Q: What does r2SCAN+rVV10 with HSE06 band edges give for AlN(10-10) (P63mc) covered by ScSb(100) (Fm-3m) (remark: this method failed a lab check: a barrier's change between two metals on one substrate)?
A: The ΦBn is 2.51 eV and the ΦBp is 3.14 eV.

Q: What does r2SCAN+rVV10 give for NaI(110) (Fm-3m) deposited on CaP(10-10) (P-62m)?
A: The ideal work of separation is 0.733 J/m^2, the shortest distance across the interface is 2.74 Å and the interfacial dipole energy is -0.359 eV.

Q: What does r2SCAN with HSE06 band edges give for La/ZnS(110) (remark: this method failed a lab check: a barrier's change between two contacts on one III–V crystal; this method failed a lab check: a barrier's change between two nitrides or other such compounds on Si or Ge)?
A: The ΦBn is 0.827 eV and the ΦBp is 2.53 eV.

Q: What does DFT-r2SCAN give for YBiHf2O8 [Fmm2]?
A: The r2SCAN-calculated ε_inf is 5.25.

Q: What does r2SCAN+rVV10 with HSE06 band edges give for P4/nmm LaOCl(001) on Fd-3m Ge(110), fit 2?
A: The hole barrier from LaOCl into Ge is -3.26 eV and the electron barrier from Ge into LaOCl is 1.67 eV.

Task: estimate the DFT-r2SCAN result for TiW2B6 [R-3m].
Answer: mass per unit volume 9.96 g cm⁻³, cohesive energy Ec 7.03 eV atom⁻¹ and N(EF) 0.258 per eV per atom

Q: What does r2SCAN+rVV10 give for KMgF3(100) (Pm-3m) deposited on Ba2MgWO6(100) (Fm-3m)?
A: The ideal work of separation is 2.00 J/m^2, the shortest distance across the interface is 1.94 Å and the interfacial dipole energy is 1.08 eV.

Task: estimate the r2SCAN+rVV10 with HSE06 band edges result for a PtO2/WSeS van der Waals heterostructure (remark: this method failed a lab check: barrier for holes).
Answer: hole barrier from WSeS into PtO2 2.26 eV

Q: What does r2SCAN+rVV10 give for MgF2(110) (P42/mnm) deposited on Nb2O5(100) (C2/c)?
A: The ideal work of separation is 0.797 J/m^2, the shortest distance across the interface is 2.09 Å and the interfacial dipole energy is 0.453 eV.

Task: estimate the r2SCAN+rVV10 with HSE06 band edges result for MgI2(0001) (P-3m1) covered by AuSn(10-11) (P63/mmc) (remark: this method failed a lab check: a barrier's change between two metals on one substrate).
Answer: ΦBn 1.51 eV and ΦBp 2.63 eV

Task: estimate the r2SCAN+rVV10 result for DyH2(110) (Fm-3m) deposited on CaS(100) (Fm-3m).
Answer: shortest distance across the interface 2.53 Å and interfacial dipole energy -0.365 eV

Task: estimate the r2SCAN+rVV10 with HSE06 band edges result for PbZrO3(011) (Pbam) covered by TaN(10-11) (P-62m) (remark: this method failed a lab check: a barrier's change between two metals on one substrate).
Answer: ΦBn 0.646 eV and ΦBp 2.89 eV